Crystal & Space group & System & Theory & Remark & Surface energy σ [J/m^2] \\
\hline
(001) rock salt yttrium monoselenide surface & - & 14.2 Å thin film & optB86b-vdW & doubtful: it includes the strain energy of another functional's geometry & 0.61 \\
(100) WHfTe₈ surface & P422 & 19.4 Å thin film & MACE-MPA-0 (machine-learned potential) & - & 0.09 \\
(001) Hf₃C₂N surface & I4/mmm & 6.9 Å thin film & DFT (r2SCAN) & doubtful: it includes the strain energy of another functional's geometry & 2.04 \\
(100) PdFeAs₂Se₂ surface & P2₁ & 5.8 Å thin film & MACE-MPA-0 (machine-learned potential) & - & 0.62 \\
(100) In₂MoWAs₂ surface & C2/m & 18.7 Å thin film & DFT (PBEsol) & - & 0.67 \\
(001) NbTi₂N₃ surface & I4/mmm & 12.8 Å thin film & DFT (PBEsol) & - & 1.58 \\
(100) Al₃GaIn₂As₆ surface & C2/m & 20.4 Å thin film & PET-OMat-S (machine-learned potential) & - & 0.42 \\
(010) SnTiO₄ surface & Cmmm & 13.4 Å thin film & DFT (r2SCAN) & doubtful: it includes the strain energy of another functional's geometry & 0.96 \\